Computed values

compound, symmetry, system, functional, result
LiNiMnRuO6, R3, -, r2SCAN+U, gain of a spin spiral over the lowest collinear order 0.0 meV per magnetic atom; twist of the spin spiral 0 ° per nm; angle from collinear of the spiral's nearest spins that turn 0.00 °; share of a twist's cost that competing couplings take away 0.00 %
IrCuZn3 intermetallic, Cmmm, (110) surface, r2SCAN, surface energy 1.5 J/m²